Computed values

Task: estimate the PBEsol result for a neutral native As interstitial (As_i) in La4BiAsSe2 in P2/m, monoclinic (32-atom cell).
Answer: density of states within about 0.4 eV of the Fermi level 0.474 states/eV per atom

Q: What does PBEsol give for Hf6CuAs2 in P31m, trigonal?
A: The density of states within about 0.4 eV of the Fermi level is 0.687 states/eV per atom.

Q: What does BEEF-vdW give for a Mo-on-Ta substitution (Mo_Ta) (site 1 of 2) in Ta3Nb5N8 in P-6m2, hexagonal (11.1% Mo)?
A: The density of states within about 0.4 eV of the Fermi level is 0.184 states/eV per atom.

Task: estimate the LDA result for Sc3Au2Ga4 in C2/m, monoclinic.
Answer: density of states within about 0.4 eV of the Fermi level 0.515 states/eV per atom

Q: What does r2SCAN give for a Si-on-Sn substitution (Si_Sn) in Gd3SnO in C222, orthorhombic (1 in 6)?
A: The density of states within about 0.4 eV of the Fermi level is 0.692 states/eV per atom, the spin polarisation near the Fermi level is -0.15 %, the net spin moment of the cell is 0.257 μB and the largest spin moment on one atom is 7.138 μB.

Q: What does rev-vdW-DF2 give for a Hf-on-Ta substitution (Hf_Ta) (site 2 of 2) in 4Hb-tantalum diselenide in P63/mmc, hexagonal (1 in 12)?
A: The density of states within about 0.4 eV of the Fermi level is 0.576 states/eV per atom.

Task: estimate the AM05 result for In4Bi3SbS8 in R-3m, rhombohedral.
Answer: density of states within about 0.4 eV of the Fermi level 0.163 states/eV per atom

Task: estimate the r2SCAN result for a B-on-O substitution (B_O) (site 1 of 2) in 6H-BaFeO3 (1 in 18) (remark: doubtful).
Answer: density of states within about 0.4 eV of the Fermi level 0.305 states/eV per atom, spin polarisation near the Fermi level -10.57 % and net spin moment of the cell 24.73 μB